Computed values

compound	space group	method	remark	result
Sc3Ag3CrSe8	R-3m	PET-OMat-S (machine-learned potential)	-	elastic stiffness constant C11 87.23 GPa; elastic stiffness constant C12 38.31 GPa; elastic stiffness constant C13 43.17 GPa; elastic stiffness constant C33 65.01 GPa; elastic stiffness constant C44 -3.97 GPa
Ba6SnO8	Fm-3m	DFT-r2SCAN	doubtful: two programs disagree under PBEsol	elastic stiffness constant C11 135.7 GPa
ScTaN2O	P4mm	SevenNet-l3i5+D3(BJ) (machine-learned potential)	-	elastic stiffness constant C11 183.3 GPa; elastic stiffness constant C12 82.79 GPa; elastic stiffness constant C13 51.60 GPa; elastic stiffness constant C33 117.6 GPa; elastic stiffness constant C44 -100.5 GPa
KP6	Pm-3m	DFT-HSE06	-	elastic stiffness constant C11 20.69 GPa; elastic stiffness constant C12 5.66 GPa; elastic stiffness constant C44 -2.47 GPa